[GGA-PBE] AlGaInN3 (P3m1) (remark: doubtful): average high-frequency dielectric constant = 6.915, orientationally averaged refractive index in the long-wavelength limit = 2.630